Calculated properties

formula & space group & case & functional & remark & E$_{FS}$(CH$_{4}$ dissociation, adjacent fragments, r²SCAN) [eV] \\
\hline
Co$_{5}$Ni$_{3}$ & Cmmm, orthorhombic & (221) facet & DFT (r2SCAN) & on (221), nearest to Co and Ni & -0.04 \\
ScCu$_{4}$Al & F$\bar{4}$3m, cubic & (111) facet & DFT (r2SCAN) & on the Sc side of (111), C next to Sc, H to Cu and Sc & 0.13 \\
La$_{3}$RuIr$_{2}$In$_{3}$ & P$\bar{6}$2m, hexagonal & (10$\bar{1}$0) facet & DFT (r2SCAN) & on (10−10), nearest to Ir and La & -0.20 \\
Sr$_{2}$Ge & Fm$\bar{3}$m, cubic & (110) facet & DFT (r2SCAN) & on (110), C next to Sr, H to Ge & 0.39 \\